Calculated properties

According to r²SCAN on PBEsol geometries, randomly placed Ga atoms on Al sites in Ni-Al compound NiAl (space group Pm-3m, No. 221) (c = 6.1/100 per lattice site, or 12% relative to Al sites only) has a DOS at EF of 0.38 states/(eV atom). At the PBEsol level, randomly placed Ar atoms on Ru sites in Ru-Al compound RuAl (space group Pm-3m, No. 221) (c = 6.1/100 per lattice site, or 12% relative to Ru sites only) (remark: many defects may have changed form on relaxing) shows a DOS at EF of 0.62 states/(eV atom). At the r²SCAN level, a free-standing 1.24 nm thick (010) film of titanium silicide (TiSi2) (space group Fddd, No. 70) (18-atomic-layer slab, a shortest and c longest, Si termination on both sides, each cut 0.72 Å above the next Ti plane, ordered N overlayer adsorbed on the top side at a coverage of 4.9 atoms nm⁻²) (remark: partly reconstructed from the ideal cut) shows an electronic density of states D(EF) per atom of the conducting material of 0.343 states/(eV atom). At the PBEsol + non-self-consistent spin-orbit coupling on rescaled r²SCAN geometries level, a free-standing 1.14 nm thick (110) film of tungsten silicide (WSi2) (space group I4/mmm, No. 139) (5 atomic layers thick, top surface covered by an ordered fluorine overlayer at 5.6 atoms nm⁻²) (remark: functionals differ widely on its moments) shows an electronic density of states D(EF) per atom of the conducting material of 0.548 states/(eV atom). At the r²SCAN on PBEsol geometries level, randomly placed Nb atoms on Ni sites in nickel silicide (NiSi) (space group Pnma, No. 62) (c = 3.1/100 per lattice site, or 6% relative to Ni sites only) shows a DOS at EF of 0.31 states/(eV atom). At the LDA on PBEsol geometries level, structurally amorphous Ni48Al12N40 (melt-quench structure, spins initialised parallel) (remark: some light atoms bonded to each other; partly a metal with trapped N2 molecules; its elements have begun to separate, so it may depend on the cell's size; not fully relaxed; a learned potential made the glass) shows a density of states at the Fermi energy N(EF) of 0.55 states/(eV atom). According to r²SCAN, a free-standing 0.44 nm thick (10-10) film of Pt2Al3 (space group P-3m1) (4 atomic layers, both faces Al-terminated) has a DOS at EF of 0.309 states/(eV atom). According to r²SCAN on PBEsol geometries, structurally amorphous W48N12O40 (prepared by the melt-quenching technique) (remark: a learned potential made the glass) has a density of states at the Fermi energy N(EF) of 0.32 states/(eV atom).